Simulation summary

A S(O) center in alpha-quartz SiO2 in P3221 (net spin moment: 0 μB for charge +2, 1 μB for charge +1) was studied in r2SCAN (remark: it has rearranged away from the named sites; the same atoms are lower as another defect; one charge would lose its carrier to a band; this method missed its lab check), where its ε(2+/+) − Ev equals -0.92 eV and its Ec − ε(2+/+) equals 7.53 eV.